Computed values

When SnSe (P63/mmc) is calculated with GGA-PBEsol, the formation energy is -0.38 eV per atom. Experiment gives SnSe (Pnma) a formation enthalpy of -21.7 kcal/mol, or -0.471 eV/atom (298 K, hot-zone calorimetry).